First-principles data

We ran LAK on r2SCAN geometries on a Ga atom (bonded to 4 O; 3.02 Å from the defect) at an O vacancy (charge 0; the missing O was bonded to 3 Ga; nearest metals Ga at 1.5 Å, Ga at 1.5 Å, Ga at 2.4 Å, Ga at 3.0 Å and Ga at 3.0 Å) in amorphous In-Ga-O with In:Ga = 1:2 (remark: such values missed their lab check; a learned potential made the glass) and found that its ⁷¹Ga NMR quadrupolar coupling parameter C_Q is 21.6 MHz.

When a Ga atom (bonded to 5 O; to 4 O without the defect; 2.12 Å from the defect) at an O vacancy (charge +2; the missing O was bonded to 1 In and 2 Ga; nearest metals Ga at 1.9 Å, Ga at 2.1 Å, In at 2.4 Å, In at 3.4 Å and In at 3.6 Å) in amorphous In-Ga-O with In:Ga = 1:1 is calculated with r2SCAN (remark: such values missed their lab check; a learned potential made the glass), the ⁷¹Ga NMR quadrupolar coupling parameter C_Q is -21.2 MHz and the EFG tensor asymmetry is 0.84.

When a Ga atom (bonded to 4 O; to 5 O without the defect; 3.85 Å from the defect) at interstitial H (charge -1; as H on metal; nearest metals Ga at 1.5 Å, Zn at 2.0 Å, Ga at 3.0 Å, Ga at 3.3 Å and Ga at 3.3 Å) in amorphous Ga-Zn-O with Ga:Zn = 5:1 is calculated with LAK on r2SCAN geometries (remark: such values missed their lab check; a learned potential made the glass; usually not the lowest form at this charge; includes a lasting rearrangement of the glass), the ⁷¹Ga NMR quadrupolar coupling parameter C_Q is 28.8 MHz.

We ran r2SCAN on a Ga atom (bonded to 4 O; 2.84 Å from the defect) at an O vacancy (charge +2; the missing O was bonded to 3 Ga; nearest metals Ga at 2.1 Å, Ga at 2.1 Å, Ga at 2.6 Å, Ga at 2.8 Å and Zn at 2.9 Å) in amorphous Ga-Zn oxide (Ga:Zn = 2:1) (remark: such values missed their lab check; a learned potential made the glass) and found that its ⁷¹Ga NMR quadrupolar coupling parameter C_Q is -18.5 MHz and its EFG tensor asymmetry is 0.84.